Calculations on the initial uptake of HfCl4 after the inhibitor 3-hexyne (100 Pa; a layer with a one-molecule gap in each cell wherever it stays) on clean W(110) vs. amorphous SiO₂ with 4.1 OH/nm² (precursor pressure of 10 Pa) with transition-state theory on optB88-vdW//r2SCAN+rVV10 (no better than guessing on published processes) (remark: r2SCAN+rVV10 missed its lab check on sticking probabilities; first steps on ideal surfaces, not a film's selectivity; one patch of a glass that a learned potential made; the limits are for a further step that takes 1 s or no time; the slab has a lower form; this approach missed its lab check on selectivity; uptake on W(110) is rough) yield a log10 uptake-rate ratio, W(110) over SiO₂, at 250 °C (lower bound) of -2.4, a log10 uptake-rate ratio, W(110) over SiO₂, at 350 °C (lower bound) of -4.8, an upper limit of the log10 uptake-rate ratio W(110)/SiO₂ at 250 °C of -1.3 and an upper limit of the log10 uptake-rate ratio W(110)/SiO₂ at 350 °C of -1.7.